Calculated properties

DFT (r2SCAN) run on PbSnSe₂ (P4/mmm), +0.8% biaxial strain in the (001) plane finished: energy relative to the unstrained cell = 1.559 meV/atom, mean in-plane stress, positive in tension = 1.067 GPa
DFT (r2SCAN) run on Sr2CdO3 (Imm2), +2.4% biaxial strain in the (001) plane, other dimensions held finished: energy relative to the unstrained cell = 12.00 meV/atom, mean in-plane stress, positive in tension = 4.706 GPa
DFT-PBEsol run on cuprite Cu₂O, -1.5% biaxial strain in the (111) plane finished: energy relative to the unstrained cell = 0.435 meV/atom, mean in-plane stress, positive in tension = -0.264 GPa
DFT (r2SCAN) run on InN (F-43m), +1.6% biaxial strain in the (001) plane, other dimensions held finished: energy relative to the unstrained cell = 6.659 meV/atom, mean in-plane stress, positive in tension = 4.431 GPa
SevenNet-0 (machine-learned potential) run on Sc2Se3 (Pnma), +4.5% biaxial strain in the (001) plane, other dimensions held finished: energy relative to the unstrained cell = 34.58 meV/atom, mean in-plane stress, positive in tension = 5.010 GPa
GFN1-xTB (tight binding) run on ordered Sn₀.₂₅Si₀.₇₅ (P3m1), -3% uniaxial strain along [0001] finished: energy relative to the unstrained cell = 9.082 meV/atom, uniaxial stress, positive in tension = -4.054 GPa
PET-OMat-S+D3(BJ) (machine-learned potential) run on BaIn₂TeSe₃ (C2), -3% biaxial strain in the (100) plane finished: energy relative to the unstrained cell = 10.02 meV/atom, mean in-plane stress, positive in tension = -1.760 GPa
PET-MAD-S 1.6 (machine-learned potential) run on BaSiF₆ (R3̄m), +3% uniaxial strain along [0001] finished: energy relative to the unstrained cell = 3.936 meV/atom, uniaxial stress, positive in tension = 3.071 GPa